Compound  Symmetry  Case  Functional  Remark  Result
half-Heusler HfPtSn  -  temperature: 300, grain: 20, mass of: Hf, mass: 232.0  Boltzmann equation in r2SCAN+rVV10, with Hf's mass set to 232  -  relative coherence contribution to the lattice thermal conductivity at 300 K (BTE, r2SCAN, one element's mass changed) 0.00 %; four-phonon scattering fraction for heat-carrying modes at 300 K from the Boltzmann transport equation with r2SCAN and an altered atomic mass for one element 4.0 %; mean free path above which phonons carry half of the heat at 300 K (Boltzmann transport equation, r²SCAN, altered mass for one element) 79.3 nm; κ<sub>L</sub> along a at 300 K (BTE, r2SCAN, one element's mass modified) 17.93 W/mK; r2SCAN lattice thermal conductivity κ<sub>lat</sub> in the b direction at 300 K from the Boltzmann transport equation with one element's mass altered 17.93 W/mK; r²SCAN Boltzmann transport lattice thermal conductivity κ<sub>lat</sub> along c at 300 K with an artificial mass for one element 17.93 W/mK
zincochromite (ZnCr<sub>2</sub>O<sub>4</sub>)  -  -  Boltzmann equation in r2SCAN+U  without scattering by spins  lattice thermal conductivity anisotropy κ<sub>max</sub>/κ<sub>min</sub> at 300 K (r2SCAN+U, BTE) 1.00; lowest directional κ<sub>L</sub> at 300 K (r2SCAN+U, phonon BTE) 46.45 W/mK; average lattice thermal conductivity at 300 K (r2SCAN+U) 46.4 W/mK
Ge4SiSe6  Cc  -  r2SCAN  -  ion-clamped dielectric constant (r²SCAN) 9.22
GaHf<sub>4</sub>N<sub>3</sub>  P6<sub>3</sub>/mmc  -  r2SCAN  -  bulk resistivity at room temperature 36.8 micro-ohm cm
cheremnykhite (Pb<sub>3</sub>Zn<sub>3</sub>V<sub>2</sub>TeO<sub>14</sub>)  -  -  HSE06  without LO-TO splitting  highest optical phonon frequency at Γ 906 cm⁻¹
CaCdSn<sub>2</sub>As<sub>4</sub>  I-4  -  Boltzmann equation in r2SCAN+rVV10  -  off-diagonal share of the lattice thermal conductivity at 300 K from r2SCAN Boltzmann transport 11.02 %; κ<sub>ph</sub> anisotropy ratio (max/min, 300 K, r2SCAN-BTE) 1.21; κ<sub>lat</sub> along the lowest-conductivity axis (T = 300 K, BTE, r²SCAN) 1.03 W/mK; average phonon linewidth-to-frequency ratio at 300 K from the Boltzmann transport equation with r2SCAN 3.13 %; direction-averaged lattice thermal conductivity κ<sub>L</sub> at 300 K from dispersion-corrected r2SCAN 1.18 W/mK
Y5BeS4  I4/m  (100) surface  r2SCAN  -  specific surface energy 1.01 J/m²
BaSn3O4  P-62c  carriers: holes  a thermal average over PBEsol's bands (fitted to HSE06's)  -  hole transport effective mass m*<sub>σ</sub> from HSE06 bands 1.085 m_e
Ti<sub>3</sub>SnO<sub>8</sub>  Immm  -  HSE06  -  computed VBM–CBM gap 3.39 eV
La3AlC3  Pmma  -  r2SCAN  -  average interband ε<sub>2</sub> from 800 to 2500 nm 18.3; volume-normalized absorption cross-section of a small spherical particle in water, averaged over λ = 700–1350 nm 7.6 μm² per μm³; volume-normalized absorption cross-section of a small spherical particle in water, averaged over λ = 400–700 nm 23.0 μm² per μm³
Sm<sub>3</sub>CdN  Pm-3m  -  HSE06  -  average volume per atom 24.2 Å³ per atom
MnFe<sub>8</sub>  R-3  (5-4-13) surface plane  r2SCAN  -  specific surface energy 2.40 J/m²